Within LDA, the (110) facet of ordered Zr₀.₅Ti₀.₅N in P4/mmm (t_film = 6.6 Å) is found to have a γ_surf of 1.66 J/m^2.

Within PBEsol, the (010) facet of Hf₂W₂N₅ in C2/m (t_film = 4.3 Å) is found to have a γ_surf of 1.44 J/m^2.

The (100) facet of ordered Zr₀.₂₅Hf₀.₇₅O₂ in Cmmm (t_film = 10.3 Å) was studied in MACE-MPA-0 (machine-learned potential), where its γ_surf equals 0.98 J/m^2.

Within r2SCAN, the (010) facet of ordered In₀.₅Al₀.₅N in Pmc2₁ (t_film = 17.3 Å) (remark: doubtful: it includes the strain energy of another functional's geometry) is found to have a γ_surf of 1.71 J/m^2.

Within LDA, the (112̄0) facet of ordered Mg₀.₅Cd₀.₅S in R3m (t_film = 4.1 Å) (remark: doubtful: it includes the strain energy of another functional's geometry) is found to have a γ_surf of 0.55 J/m^2.

The (0001) facet of β-Sn₃N₄ (t_film = 5.2 Å) was studied in PBE+D3(BJ) (remark: doubtful: it includes the strain energy of another functional's geometry), where its γ_surf equals 1.64 J/m^2.

Within PBEsol, the (11-20) surface of Y2ScGaN4 in R3m (4.9 Å film) is found to have a γ_surf of 2.36 J/m^2.

The (100) facet of SrCu₂O₃ in Cmmm (t_film = 3.9 Å) was studied in PBEsol, where its γ_surf equals 0.99 J/m^2.